Ag3 S1 Se3 Ta1 in No. 160 by rev-vdW-DF2 -> ΘD (elastic) 138.2 K
Ge1 Ni1 Ti1 in No. 62, -0.75% isotropic strain within the (001) plane by HSE06 hybrid DFT -> theoretical band-gap energy 0.00 eV